Simulation summary

We ran ωB97X-D3(BJ) on the vapor-phase ligand metathesis of MoHCl<sub>4</sub> with AlH<sub>3</sub> giving MoH<sub>2</sub>Cl<sub>3</sub> and AlH<sub>2</sub>Cl and found that its length of the new molybdenum–hydrogen bond in the first reaction product is 1.64 Å, its Mayer bond order (MBO) of the newly formed Mo–H bond in the first product is 0.83, its partial atomic charge (Hirshfeld) on Mo in product 1 is 0.56 e, its r_Al–Cl (new bond in product 2) is 2.10 Å, its MBO(Al–Cl) for the new bond in the second product is 1.18 and its Al Hirshfeld charge (product 2) is 0.52 e.